{"compound": "monoclinic CdGeO3", "space_group": "C2/c, No. 15", "method": "r2SCAN meta-GGA", "bulk modulus B [GPa]": 108}